Computed values

| crystal | theory | remark | result |
|---|---|---|---|
| oxygen on Be(0001) at -0.8% strain | the mean of r²SCAN and BEEF-vdW | the structure didn't stay intact | O adsorption energy at 1/4 ML -3.88 eV; O adsorption energy from 1/4 to 1/2 ML -3.59 eV; O adsorption energy from 1/2 to 1 ML -1.12 eV; upright O vibration at 1/4 ML 500 cm⁻¹; energy of swapping the top two layers under oxygen 0.00 eV/atom |
| O_ads on Ir(111) covered with one monolayer of Rh | PET-MAD (a learned potential) | - | O adsorption energy at 1/4 ML -2.88 eV; O adsorption energy from 1/4 to 1/2 ML -2.40 eV; O adsorption energy from 1/2 to 1 ML -1.29 eV; upright O vibration at 1/4 ML 496 cm⁻¹ |
| O_ads on Cd(0001) covered with one monolayer of Al | the mean of r²SCAN and BEEF-vdW | - | O adsorption energy at 1/4 ML -4.34 eV; upright O vibration at 1/4 ML 335 cm⁻¹; energy of swapping the top two layers under oxygen 1.5 eV/atom |
| O/Pt/Ir/Pt(111) at -4.5% strain | r²SCAN (VASP, four layers) | - | O adsorption energy at 1/4 ML -0.758 eV; O adsorption energy from 1/4 to 1/2 ML 0.0701 eV; change in work function at 1/4 ML 0.39 eV; upright O vibration at 1/4 ML 508 cm⁻¹ |